## two H trapped at one O vacancy in amorphous In–Zn–O with an In:Zn cation ratio of 5:1, averaged over sites
DD-PBE0 results
remark: a learned potential made the glass; not checked against measurements; a larger cell would probably lower r2SCAN's barrier at some sites
minimum single-hop activation energy for 2 M–H → M–H + OH (q = 0): 1.09 eV